First-principles data

DFT (PBEsol) run on tetragonal ordered Zn0.8Cd0.2S (I-4m2) finished: hole mass (harmonic mean over directions) = 0.360 m_e, shear modulus (Hill average) = 29.87 GPa, Young's modulus (Hill average) = 79.10 GPa, elastic constant C11 = 123.0 GPa, elastic constant C12 = 37.36 GPa
MS1 run on cubic SnCd6O8 (Fm-3m) (remark: doubtful: the gap is so narrow that the bands may be inverted) finished: hole mass (harmonic mean over directions) = 0.822 m_e
r2SCAN meta-GGA run on cubic Ir2ZnTe4 (Fd-3m) (remark: doubtful: two programs disagree under PBEsol) finished: hole mass (harmonic mean over directions) = 2.034 m_e
r2SCAN meta-GGA run on trigonal HgPbS2 (P3m1) finished: hole mass (harmonic mean over directions) = 0.343 m_e